crystal	symmetry	system	lab value	theory	remark	calculated E_gap [eV]
monoclinic Ti2GeO6(110) surface	C2/c	7.7 Å film	-	DFT-HSE06	-	5.32
rhombohedral AgZn2Ga	R3m	-	-	DFT-HSE06	-	0.00
tetragonal U2Ru2Sn(100) surface	P4/mbm	3.7 Å film	-	DFT-r2SCAN	-	0.00
In3Ga2N2Sb3	C2	-	-	PBEsol+D3(BJ)	-	0.00
tetragonal SrSnO3	I4/mcm	-	SrSnO3 (orthorhombic perovskite, Pnma): band gap = 4.27 eV (indirect)	DFT-HSE06	-	3.50
tetragonal Pt3Ni	I4/mmm	-	-	PBEsol+DMFT	-	0.00
rhombohedral ordered AlP0.4As0.2Sb0.4	R3m	-	-	GAM	-	0.67
tetragonal CaCdGe	P4/nmm	-	-	DFT-PBEsol	-	0.00
Au2Cu3Al2	-	slab cut parallel to the (001) plane, about 13 Å thick (on the ordered crystal's own axes), with In for the outermost Al	-	DFT-HSE06	-	0.00
monoclinic BaMn2Bi2	P21/m	-	-	DFT-r2SCAN	not the ground state	0.00
hexagonal Mn5Rh	P-62m	-	-	DFT (LDA)	-	0.00
tetragonal W4Mo5(110) surface	I4/mmm	6.7 Å film	-	DFT-PBEsol	-	0.00